Simulation summary

PET-OMAD-S (machine-learned potential) gives HfNbC2 [P-6m2] a formation enthalpy of -0.22 eV per atom.